Calculations on S-doped wurtzite ZnO (4.17% anion substitution) (variable-cell relaxation to zero stress, Zn48O46S2 supercell) with hybrid DFT (HSE06) (remark: not checked against measurements) yield a longitudinal sound speed along c at open circuit of 6.43 km/s. Calculations on the 6-cation-layer free-standing (001) slab of C2/m θ-Al2O3 (Miller indices referred to a 11.8 × 2.9 × 5.6 Å cell, 2×1 surface cell, 5 H2O adsorbed per 34 Å² cell on each surface) with LDA on r2SCAN+rVV10 geometries (remark: the same calculation in r2SCAN+rVV10 missed its lab check) yield a surface energy (mean of both faces, relative to the crystal and free H2O at 0 K) of -1.85 J/m² and an energy change from the bare film (per H2O taken up, negative if favorable) of -1.916 eV.